DFT results

Compound, Symmetry, Case, Theory, Remark, Result
zinc blende SiGe, -, "C interstitial, an ordered alloy, charge +1, spin 1/2, about C2v symmetry, nucleus: Si with 4 Ge at 2.38 to 2.40 Å, 6.94 Å from the atom with the most spin, mean of 4 alike", DD-PBE0 on HSE06 geometries, sensitive to the k-mesh; the isotropic part lacks core polarization, isotropic ²⁹Si hyperfine coupling a -3.88 MHz; axial ²⁹Si hyperfine coupling b (A∥ = a + 2b) -0.05 MHz
gaseous CoCl2(PH3), -, name: dichloro(phosphine)cobalt, CCSD(T)//ωB97X-D3(BJ), not checked against measurements, vertical ionization energy 9.40 eV; vertical electron affinity 1.92 eV; adiabatic electron affinity 2.17 eV; anion vertical detachment energy 2.53 eV
rutile TiO2 with 1 Zr for Ti in 8 formula units, -, "(110) film clamped to the lattice of SnO2, space group Cm, the ideal rutile cell's axes a ≤ b, single domain at 0 K and fixed strain", LDA, "the same calculation in r2SCAN+rVV10 missed its lab check; functionals give different space groups; for one orientation of the dopants; the cell is polar, so this may be a frozen ferroelectric's response; undoped rutile TiO2 comes out much too soft", lowest principal static permittivity 69.9; middle principal static permittivity 95.5; highest principal static permittivity 210
B4 ZnO, -, "Cu–vacancy pair moving on the Zn sublattice, path: the lowest for long-range travel within one plane, charge -2", PBEsol, not checked against measurements, migration barrier 1.03 eV
"Hf0.5Zr0.5O2:Al (Pca2₁, 6.25% cation-site substitution, 1.56% of O sites vacant for charge balance)", -, "(111) film at +2% biaxial strain, one quasi-random Hf15Zr15Al2O63 cell, uniform polarization reversal with the polar and spacer layers swapping roles", r2SCAN+rVV10, not checked against measurements; the saddle didn't fully converge; the band's highest image may be no saddle; another path to the same state is lower, switching barrier 54.9 meV per formula unit
decomposition of chemisorbed or physisorbed CHNH2 to surface-bound CNH2 and H on Al/Sc-terminated Al3Sc(111), -, -, rev-vdW-DF2, this method missed its lab check, activation barrier from the adsorbed reactant 1.31 eV
gas-phase dissociative electron attachment e⁻ + AlMe2(NMe2) → AlMe(NMe2)⁻ + CH3, -, -, PBE0-D3(BJ)//ωB97X-D3(BJ), not checked against measurements, thermochemical threshold energy at 0 K 2.52 eV
atomic H adlayer on Rh(111), -, 1.01 nm² cell, r2SCAN+rVV10//rev-vdW-DF2, the slab's lower magnetic state isn't used, "mean formation energy per adsorbate (13.9 per nm², against H2(g)) -0.62 eV; mean formation energy per adsorbate (15.9 per nm², against H2(g)) -0.62 eV; mean formation energy per adsorbate (19.9 per nm², against H2(g)) -0.46 eV; mean formation energy per adsorbate (23.8 per nm², against H2(g)) -0.38 eV"
pristine Cu(111), -, "Ga atom (bonded to C, and to 3 Cu of the surface) of intact adsorbed GaMe, coverage 1.14 per nm²", RPBE ΔSCF on r2SCAN+rVV10 geometries, not checked against measurements, "core-level Ga 2p3/2 binding-energy shift (relative to Ga bonded to C in gaseous GaMe, after adding the adsorbate-free surface's work function) -3.02 eV"
amorphous SiO2 with 4.1 OH per nm², -, "tetrakis(dimethylamido)hafnium adsorbed on a full inhibitor layer of trimethoxy(phenyl)silane (bound by SiPh(OMe)3 + H* → SiC8H11O2* + CH4O; 2.1 per nm²), 1.45 nm² cell", transition-state theory on HSE06-D3(BJ)//r2SCAN+rVV10, not checked against measurements; one patch of a glass that a learned potential made; the slab has a lower form; with estimated vibrations, Arrhenius activation energy of molecular desorption (250 °C) 0.79 eV; log10 of the rate constant of molecular desorption in s⁻¹ (150 °C) 9.7; log10 of the rate constant of molecular desorption in s⁻¹ (250 °C) 11.5; log10 of the rate constant of molecular desorption in s⁻¹ (350 °C) 12.7
ZnSe, #216, "γ-line for a rigid shift of 1/2[1-10] on the (111) plane, in the glide set", HSE06 on r2SCAN geometries, not checked against measurements, unstable stacking fault energy (also relaxed sideways) 708 mJ/m²
Be + Mo system (two neutral atoms in free space), -, lowest electronic state found, scalar-relativistic r2SCAN, -, highest occupied orbital energy (1.4 Å apart) -5.17 eV; highest occupied orbital energy (1.5 Å apart) -5.20 eV; highest occupied orbital energy (1.6 Å apart) -4.61 eV; highest occupied orbital energy (1.8 Å apart) -3.91 eV; highest occupied orbital energy (2 Å apart) -4.11 eV; highest occupied orbital energy (2.2 Å apart) -4.24 eV
vacuum-separated ZrO2 (101) slab containing 8 cation planes and constructed from the non-centrosymmetric orthorhombic structure (space group Pca2_1), -, "polar axis c, 1×2 cell, with 3 × (OH⁻ added on the positive face and H⁺ added on the negative face) per 74 Å² cell", r2SCAN on r2SCAN+rVV10 geometries, not checked against measurements, energy of the crystal that it was cut from relative to the bulk monoclinic (P21/c) phase 50.0 meV per cation
2H-MoSe2, P63/mmc, Ti on Mo's site, G0W0 from r2SCAN + r2SCAN+rVV10 relaxation energies, less sure for a partly filled d or f shell; a lower state may be missing; not converged with the cell's size; not checked against measurements, transition level above valence band (0/-1) 0.29 eV
gas-phase dissociative ionization e⁻ + SiCl3(dmae) → SiCl2(dmae)⁺ + Cl + 2 e⁻, -, dmae: 2-dimethylaminoethoxo, PBE0-D3(BJ)//ωB97X-D3(BJ), not checked against measurements, thermochemical threshold energy at 0 K 9.28 eV
TS of the protolysis MoO2I2(g) + HCOOH(g) → MoO2(HCOO)I(g) + HI(g), -, singlet path, ωB97X-D3(BJ), -, H-I distance (forming bond) 1.65 Å; H-I Mayer bond order (forming bond) 0.86